DFT results

* pyrochlore gadolinium pyrogermanate, temperature: 300: Boltzmann equation in the hybrid HSE06 HSE06-BTE average phonon linewidth normalized by frequency at room temperature 2.45 %, κ_C/(κ_P + κ_C) at room temperature (phonon BTE, HSE06) 10.09 %
* NiCo2(AsO4)2 (C2/m), temperature: 300: Boltzmann equation in the hybrid HSE06 HSE06-BTE average phonon linewidth normalized by frequency at room temperature 1.73 %, κ_C/(κ_P + κ_C) at room temperature (phonon BTE, HSE06) 3.93 %
* cubic MgNi₃O₄ (magnesium nickel oxide) (Pm3̄m), temperature: 300: Boltzmann equation in the hybrid HSE06 HSE06-BTE average phonon linewidth normalized by frequency at room temperature 1.29 %, κ_C/(κ_P + κ_C) at room temperature (phonon BTE, HSE06) 0.78 %
* tetragonal ZnCoSe₂ (zinc cobalt selenide) (P4̄m2), temperature: 300: Boltzmann equation in the hybrid HSE06 HSE06-BTE average phonon linewidth normalized by frequency at room temperature 0.66 %, κ_C/(κ_P + κ_C) at room temperature (phonon BTE, HSE06) 0.23 %
* O'3-sodium nickel oxide (C2/m), temperature: 300: Boltzmann equation in the hybrid HSE06 HSE06-BTE average phonon linewidth normalized by frequency at room temperature 1.74 %, κ_C/(κ_P + κ_C) at room temperature (phonon BTE, HSE06) 1.20 %
* Na2PbNiO4 (P2/m), temperature: 300: Boltzmann equation in the hybrid HSE06 HSE06-BTE average phonon linewidth normalized by frequency at room temperature 2.93 %, κ_C/(κ_P + κ_C) at room temperature (phonon BTE, HSE06) 5.39 %
* rhombohedral AlCr(BO₃)₂ (R3̄), temperature: 300: Boltzmann equation in the hybrid HSE06 HSE06-BTE average phonon linewidth normalized by frequency at room temperature 0.58 %, κ_C/(κ_P + κ_C) at room temperature (phonon BTE, HSE06) 0.78 %
* orthorhombic RbNaMgCl₄ (rubidium sodium magnesium chloride) (Pnma), temperature: 300: Boltzmann equation in the hybrid HSE06 HSE06-BTE average phonon linewidth normalized by frequency at room temperature 10.92 %